## CdTe(110) on AgI(110)
r2SCAN+rVV10 results
remark: not checked against measurements
hole barrier from the film into the substrate: 0.09 eV
electron barrier from the substrate into the film: -0.53 eV